Computed values

Ni₄La₂GeSb₃ (P-4m2), Si-for-Sb substitution (4-fold site), 1 in 12 | HSE06 | density of states N(E) averaged over approximately EF ± 0.4 eV: 0.382 states/eV per atom
AlCoMn₂ (F-43m), Si-for-Co substitution, 1 in 8 | r²SCAN+rVV10 (remark: doubtful: the moment doesn't fit the electron count, so bands are partly filled on this k-mesh) | net spin magnetic moment per cell: 67.67 Bohr magnetons | largest atomic spin magnetic moment: 3.830 Bohr magnetons
Al5Si (P31m), Sb substituting for Si, 1 in 12 | PBEsol | density of states N(E) averaged over approximately EF ± 0.4 eV: 0.432 states/eV per atom
SnGeSe₄ (C2/c), free-standing 2D crystal, 2 layers | r²SCAN+D3(BJ) | calculated Eg: 0.52 eV
CuNi₄Ca₂Ge₃ (P-4m2), neutral Ni vacancy (site 1 of 3), 30-atom cell, from the pure elements | PBEsol | formation energy E_f: 0.97 eV
Zn₂Rh₄TiMg (P4/mmm), neutral Zn vacancy (site 2 of 2), 32-atom cell, from the pure elements | SevenNet-0 (machine-learned potential) | formation energy E_f: 2.61 eV
VPt2S4Te2 (C2/m), sheet, 2 layers | r2SCAN | net spin moment: 0.14 μ_B/atom
GaZnBa (Pnma), neutral Ga antisite on the Zn site, 24-atom cell, from the pure elements | SevenNet-l3i5 (machine-learned potential) | formation energy E_f: -0.34 eV
PdRaO₂ (Cmcm), neutral O vacancy, 32-atom cell | HSE06 (remark: doubtful) | calculated maximum gap around the Fermi energy: 1.449 eV
CuYF₆ (R-3), Cd-for-Cu substitution, 1 in 4 | r²SCAN+rVV10 | calculated maximum gap around the Fermi energy: 4.867 eV | calculated electronic gap between occupied and empty levels: 0.000 eV
Ni₂Co, film with its surfaces parallel to the (001) planes, about 10 Å thick, with Si for the outermost Ni | PBEsol+DMFT | calculated Eg: 0.00 eV
Al₄GaP₂Sb₃ (Cm), (010) surface plane, 8.3 Å film | r²SCAN+rVV10 | ionisation energy: 5.30 eV
Al₆Au₂Pd (C2/m) | r2SCAN | density of states N(E) averaged over approximately EF ± 0.4 eV: 0.315 states/eV per atom
W2S3Te (P2/m), sheet, 2 layers | HSE06+D3 | electron band mass: 0.53 m_0
M-type LuTaO4 (C2/c), Pt substituting for Ta, 1 in 4 | AM05 (remark: doubtful: it includes the strain energy of another functional's geometry) | ΔE_sub: 10.13 eV
MoW₂SiC₄ (P3m1), Ge-for-C substitution (next to 3 Mo and 1 W), 1 in 16 | r2SCAN | density of states N(E) averaged over approximately EF ± 0.4 eV: 0.431 states/eV per atom
Ag2AsS3 (Imm2), (010) surface, 17.1 Å film | r2SCAN | density of states N(E) averaged over approximately EF ± 0.2 eV: 0.345 states/eV per atom
CuAg₄ (P4/nmm) | r²SCAN+D3(BJ) | density of states N(E) averaged over approximately EF ± 0.2 eV: 0.269 states/eV per atom
WVAsP (Pmn2₁) | rMS-RPBEl | density of states N(E) averaged over approximately EF ± 0.2 eV: 0.594 states/eV per atom
SnCd₂Zn₄O₈ (I4/mmm) | LDA (remark: doubtful: it includes the strain energy of another functional's geometry) | ΔH_mix relative to Cd₆SnO₈ (Fm-3m) and Zn₆SnO₈ (Fm-3m): 78.02 meV per atom
ZnPbTe₂ (R3m) | LDA | electron band mass: 0.19 m_0
VTaSi (P-62m), neutral interstitial H atom, 27-atom cell, from the pure elements | MACE-MPA-0 (machine-learned potential) | formation energy E_f: -0.08 eV
Nb₃S₄ (P-3m1), free-standing 2D crystal, 2 layers | rVV10 | calculated Eg: 0.00 eV [experiment: bulk Nb3S4 (P63/m): band gap 0 eV (a metal, no gap)]
1T-CrTe₂, neutral interstitial H atom, 27-atom cell | r2SCAN (remark: doubtful) | net spin magnetic moment per cell: 23.23 Bohr magnetons